PET-OMAD-S (machine-learned potential) gives CPSc3(110) surface (Cmcm) (slab thickness = 13.3 Å) a surface energy of 1.73 J/m2.

DFT (PBEsol) gives V_Al× (8-fold site) in Al3CuRu2 (P4/nmm) (supercell size: 24 atoms, reference: pure elements) a formation energy of 2.42 eV.

HISS predicts that the (100) surface of Cu3SbTe4 (I-42m) (6.0 Å film) has a calculated band gap of 0.00 eV.

DFT (PBEsol) gives Si substituting for Al in Ni2AlO4 (I41/amd) (1 in 4) a density of states within about 0.4 eV of the Fermi level of 0.563 states/eV per atom, a spin polarisation near the Fermi level of 49.35 %, a net spin moment of the cell of 13 μB and a largest spin moment on one atom of 1.307 μB.